{"compound": "Rb₂PaF₇", "space_group": "C2/c", "method": "G0W0@r²SCAN, before the exciton", "calculated band gap by G0W0, before the exciton [eV]": 9.16}
{"compound": "BaLa₂PtO₅", "space_group": "P4/mbm", "method": "G0W0@r²SCAN, before the exciton", "calculated band gap by G0W0, before the exciton [eV]": 3.97}
{"compound": "Mg2HgZnS4", "space_group": "I-42m", "method": "G0W0@r²SCAN, before the exciton", "calculated band gap by G0W0, before the exciton [eV]": 3.30}
{"compound": "BaSi₄O₉", "space_group": "P321", "method": "G0W0@r²SCAN, before the exciton", "calculated band gap by G0W0, before the exciton [eV]": 7.88}
{"compound": "beta-calcium nitride", "method": "G0W0@r²SCAN, before the exciton", "calculated band gap by G0W0, before the exciton [eV]": 1.87}
{"compound": "MgCd3S4", "space_group": "P-43m", "method": "G0W0@r²SCAN, before the exciton", "calculated band gap by G0W0, before the exciton [eV]": 3.07}
{"compound": "MgZn₂S₃", "space_group": "Cmc2₁", "method": "G0W0@r²SCAN, before the exciton", "calculated band gap by G0W0, before the exciton [eV]": 4.33}
{"compound": "MgIn₂GeN₄", "space_group": "I4̄2m", "method": "G0W0@r²SCAN, before the exciton", "calculated band gap by G0W0, before the exciton [eV]": 2.11}
{"compound": "GeSiO4", "space_group": "I-4", "method": "G0W0@r²SCAN, before the exciton", "calculated band gap by G0W0, before the exciton [eV]": 8.62}
{"compound": "Cs₂ScInF₆", "space_group": "Fm3̄m", "method": "G0W0@r²SCAN, before the exciton", "calculated band gap by G0W0, before the exciton [eV]": 6.80}
{"compound": "magnesium tantalate", "space_group": "P4₂/mnm", "method": "G0W0@r²SCAN, before the exciton", "calculated band gap by G0W0, before the exciton [eV]": 4.85}
{"compound": "pyrite-type stannic oxide", "space_group": "Pa3̄", "method": "G0W0@r²SCAN, before the exciton", "calculated band gap by G0W0, before the exciton [eV]": 2.91}
{"compound": "ZnAlPS", "space_group": "R3m", "method": "G0W0@r²SCAN, before the exciton", "calculated band gap by G0W0, before the exciton [eV]": 3.43}
{"compound": "Bi₂W₂O₉", "space_group": "Pbcn", "method": "G0W0@r²SCAN, before the exciton", "calculated band gap by G0W0, before the exciton [eV]": 3.88}
{"compound": "BaSn₃O₄", "space_group": "P6̄2c", "method": "G0W0@r²SCAN, before the exciton", "calculated band gap by G0W0, before the exciton [eV]": 3.11}
{"compound": "gallium(II) sulfide", "space_group": "R3̄m", "method": "G0W0@r²SCAN, before the exciton", "calculated band gap by G0W0, before the exciton [eV]": 2.85}